Simulation summary

orthorhombic TiNb3CN2 (space group Imm2)
functional: DFT (r2SCAN)
cell volume per atom: 12 Å3/atom

cubic CmPt2 (space group Fd-3m)
functional: optPBE-vdW
formation enthalpy: -1.1 eV/atom

orthorhombic Sb2Se3 (space group Pnma)
functional: r2SCAN+D3(BJ)
softest optical mode frequency at q = 0 (negative if unstable): 17.65 cm-1

orthorhombic Ga3AlW8 (space group Immm)
functional: DFT (r2SCAN)
mass density: 15.28 g/cm^3
⟨d_NN⟩: 2.688 Å
lattice parameter along the a axis: 4.625 Å
lattice parameter b: 8.660 Å
lattice parameter c: 9.260 Å
average distance from Al to its 10 nearest neighbors: 2.785 Å